Simulation summary

* Sc4Ru3Ir (space group Im-3m): PET-OMAD-S (machine-learned potential) bulk modulus B 147 GPa
* Cu2MgGeSe4 (space group I-4): SevenNet-l3i5 (machine-learned potential) bulk modulus B 58 GPa
* Ba2ScSbO6 (space group Fm-3m): PET-OMAD-S (machine-learned potential) bulk modulus B 144 GPa
* Sc2Ru3Al (space group Cmmm): DFT-PBEsol bulk modulus B 172 GPa